diamond (C), substitutional I (I_{C}), q = +1 | HSE06 (remark: from a small supercell, whose images affect the defect strongly) | distance between I and its 3 nearest C neighbours: 1.90 Å | interatomic distance r(I–C) to the 4th closest C atom: 1.97 Å